First-principles data

Crystal; System; Method; Remark; Result
intergranular diffusion of Al along the Σ13 (510)[001] symmetric tilt grain boundary of bcc Mo; -; PBEsol; the same calculation in r2SCAN missed its lab check; "Q ∥ [001] (incl. any defect formation) 2.60 eV; Q ∥ [1-50] (incl. any defect formation) 4.33 eV"
bare tetragonal SrTiO3(001), TiO2-ended; ordered monolayer of the carboxylic acid C11H5F17O2 (R-COOH → RCOO* + H*, R = 1H,1H,2H,2H-perfluorodecyl, H* on a surface anion), 1.65 molecules/nm², 1 per cell; BEEF-vdW on rev-vdW-DF2 geometries; "this kind of calculation missed its lab check; such changes were mostly too negative"; work function change upon coating (vacuum level shift, no band bending) -0.64 eV